Simulation summary

LaHfSbO6 in P312, +1% biaxial strain in the (11-20) plane / LAK / volume per atom 14.8 Å³ per atom
monoclinic ZnCdCs4Ge2 in C2/m / r2SCAN / volume per atom 40.3 Å³ per atom
orthorhombic Hg3PbTe4 in Amm2, ordered Imm2 structure / PBEsol / volume per atom 37.4 Å³ per atom
monoclinic Sn4Au2La3 in C2/m / HSE06 / volume per atom 27.9 Å³ per atom
monoclinic Ga3Ru2Y2 in C2/m / PBEsol / volume per atom 18.3 Å³ per atom
monoclinic Fe7Hf2 in C2/m / PET-OMat-S (machine-learned potential) / volume per atom 13.3 Å³ per atom
tetragonal AuNa2K3O2Te in P-4m2 / TM / volume per atom 26.4 Å³ per atom
monoclinic Hg2ZnS2Se in C2 / rev-vdW-DF2 / volume per atom 23.0 Å³ per atom
In2TaNbO8 in P2, -1.2% biaxial strain in the (010) plane / PET-MAD-S 1.6 (machine-learned potential) / volume per atom 11.9 Å³ per atom
hexagonal Al2SrP2 in P63/mmc / r2SCAN / volume per atom 22.8 Å³ per atom
tetragonal WLuO4 in I41/a / PET-MAD-S 1.6 (machine-learned potential) / volume per atom 12.0 Å³ per atom
tetragonal HfVS4 in I-4, AFM, alternating (001) planes / PBEsol / volume per atom 24.1 Å³ per atom
monoclinic Al2In4Y3 in C2/m / optPBE-vdW / volume per atom 24.1 Å³ per atom
HfCuSiAs in P4/nmm / PBEsol / volume per atom 15.6 Å³ per atom
monoclinic CuTa in P21/m / PBEsol (remark: doubtful: it relaxed to a cell whose proportions differ from the given one's by over 8%) / volume per atom 14.6 Å³ per atom
hexagonal AlIrLu in P-62m / r2SCAN / volume per atom 18.2 Å³ per atom